* ordered Mg0.125Zn0.875Se (#216): r²SCANh, of the electrons alone, at long wavelengths birefringence 0.000, refractive index 2.404
* B1 C1 Ga1 Mg1 O6 (#146): r²SCAN+rVV10 bulk modulus 148 GPa